DFT results

1. ordered Rb₀.₅K₀.₅Cl in #123: DFT-r2SCAN (remark: without LO-TO splitting) highest zone-center phonon frequency 148 cm-1